Simulation summary

| formula | symmetry | method | result |
|---|---|---|---|
| LaIr2Zn4 | P42/mnm | r²SCAN | unscreened intraband plasma energy 4.58 eV; minimum unscreened ħω_p over polarizations 4.20 eV; lowest plasmon energy ħω_pl 12.38 eV; solar absorptivity of the opaque material 40 %; luminous transmittance T_lum for a 10 nm thin film 19 %; spectral width of the hyperbolic regime 0.00 eV |
| TaMo10 | C2/m | r²SCAN | unscreened intraband plasma energy 6.99 eV; minimum unscreened ħω_p over polarizations 6.75 eV; lowest plasmon energy ħω_pl 11.12 eV; quasi-static Q_LSPR (−ε1/ε2) at 633 nm 0.03; solar absorptivity of the opaque material 34 %; luminous transmittance T_lum for a 10 nm thin film 14 % |
| ZrCuZn2 | No. 216 | r²SCAN | unscreened intraband plasma energy 5.35 eV; lowest plasmon energy ħω_pl 14.34 eV; interband transition threshold 0.63 eV; quasi-static Q_LSPR (−ε1/ε2) at 633 nm 0.00; solar absorptivity of the opaque material 49 %; luminous transmittance T_lum for a 10 nm thin film 31 % |
| Nb3VMn2 | No. 123 | r²SCAN | unscreened intraband plasma energy 5.49 eV; minimum unscreened ħω_p over polarizations 4.61 eV; lowest plasmon energy ħω_pl 10.98 eV; solar absorptivity of the opaque material 37 %; luminous transmittance T_lum for a 10 nm thin film 14 %; spectral width of the hyperbolic regime 0.00 eV |
| BaFe2C2 | No. 139 | r²SCAN | unscreened intraband plasma energy 2.06 eV; minimum unscreened ħω_p over polarizations 1.70 eV; lowest plasmon energy ħω_pl 11.57 eV; quasi-static Q_LSPR (−ε1/ε2) at 633 nm 0.22; solar absorptivity of the opaque material 54 %; luminous transmittance T_lum for a 10 nm thin film 41 % |
| Ni3AuN | No. 47 | r²SCAN | unscreened intraband plasma energy 3.74 eV; minimum unscreened ħω_p over polarizations 3.33 eV; quasi-static Q_LSPR (−ε1/ε2) at 633 nm 0.30; solar absorptivity of the opaque material 41 %; luminous transmittance T_lum for a 10 nm thin film 29 %; spectral width of the hyperbolic regime 0.00 eV |
| NiPd3Sb2 | No. 36 | r²SCAN | unscreened intraband plasma energy 3.27 eV; minimum unscreened ħω_p over polarizations 3.17 eV; lowest plasmon energy ħω_pl 16.69 eV; quasi-static Q_LSPR (−ε1/ε2) at 633 nm 0.27; solar absorptivity of the opaque material 39 %; luminous transmittance T_lum for a 10 nm thin film 25 % |
| Y3Ag2Zn | P4/mmm | r²SCAN | unscreened intraband plasma energy 4.04 eV; minimum unscreened ħω_p over polarizations 3.89 eV; lowest plasmon energy ħω_pl 11.72 eV; quasi-static Q_LSPR (−ε1/ε2) at 633 nm 0.38; solar absorptivity of the opaque material 42 %; luminous transmittance T_lum for a 10 nm thin film 42 % |